Calculated properties

c-elemental silicon, complex of a monovacancy and an interstitial lithium atom by HSE06 (remark: the atom fills the vacancy) -> E(+/0) - E_VBM 0.15 eV, E_CBM - E(+/0) 0.99 eV, E(0/-) - E_VBM 0.71 eV, E_CBM - E(0/-) 0.43 eV, E(-/2-) - E_VBM 0.96 eV, E_CBM - E(-/2-) 0.18 eV
monoclinic zirconium(IV) oxide [No. 14], complex of gallium at the zirconium position and yttrium at the zirconium position by HSE06 (remark: the host may rearrange around Ga_Zr–Y_Zr(0)) -> E(0/2-) - E_VBM 1.45 eV, E_CBM - E(0/2-) 3.76 eV
Zr2ON2 [P1], Co on Zr's site, site 1a at 0.53 0.27 0.33 by HSE06 -> E(+/0) - E_VBM 0.41 eV, E_CBM - E(+/0) 2.24 eV, E(0/-) - E_VBM 0.50 eV, E_CBM - E(0/-) 2.15 eV, E(-/2-) - E_VBM 1.09 eV, E_CBM - E(-/2-) 1.56 eV
AlGaSe5Sr2 [No. 36], lanthanum at the strontium position, 4a position with (x, y, z) = (0, 0.12, 0.38) by r²SCAN+rVV10 with HSE06 band edges -> E(+/0) - E_VBM 2.24 eV, E_CBM - E(+/0) 0.03 eV
tetragonal lead(II) titanate, terbium at the lead position by HSE06 (remark: further charges may be stable; 4f levels left out) -> E(+/0) - E_VBM 2.86 eV, E_CBM - E(+/0) 0.26 eV
Sc2GeTe4 [C2/m], F on Te's site, site 4i at 0.12 0 0.46 by r²SCAN+rVV10 with HSE06 band edges -> E(+/0) - E_VBM 0.80 eV, E_CBM - E(+/0) 0.00 eV
TlHCO2 [Pnna], interstitial H by r²SCAN with HSE06 band edges -> E(+/-) - E_VBM 2.52 eV, E_CBM - E(+/-) 1.89 eV
B4Ba2O11Sc2 [No. 15], zirconium at the scandium position, multiplicity 4, Wyckoff letter c, fractional position 0.25, 0.25, 0 by DD-RSH-CAM (remark: further charges may be stable) -> E(+/-) - E_VBM 6.55 eV, E_CBM - E(+/-) 1.10 eV
wurtzite gallium mononitride [No. 186], complex of aluminum at the gallium position and calcium at the gallium position by r2SCAN -> E(0/-) - E_VBM 0.15 eV
BaO8P2Zn2 [No. 14], manganese at the zinc position, 4e Wyckoff site, (x, y, z) = (0.43, 0.07, 0.71) by HSE06 (remark: further charges may be stable) -> E(2+/+) - E_VBM 0.13 eV, E_CBM - E(2+/+) 5.98 eV, E(+/0) - E_VBM 1.87 eV, E_CBM - E(+/0) 4.24 eV
zinc-blende ZnSe [F-43m], In on Zn's site by DD-RSH-CAM -> E(+/0) - E_VBM 3.04 eV, E_CBM - E(+/0) 0.02 eV; vs measured: ZnSe (F-43m): defect level below the conduction band = 28.2 meV, or 0.0282 eV (for In, donor), defect level below the conduction band = 0.029 eV (for In, donor, optical)
gamma-trisilicon tetranitride, chromium at the silicon position, 8a position with (x, y, z) = (0.12, 0.12, 0.12) by HSE06 -> E(2+/+) - E_VBM 0.50 eV, E_CBM - E(2+/+) 4.25 eV, E(+/0) - E_VBM 0.65 eV, E_CBM - E(+/0) 4.10 eV, E(0/-) - E_VBM 2.88 eV, E_CBM - E(0/-) 1.88 eV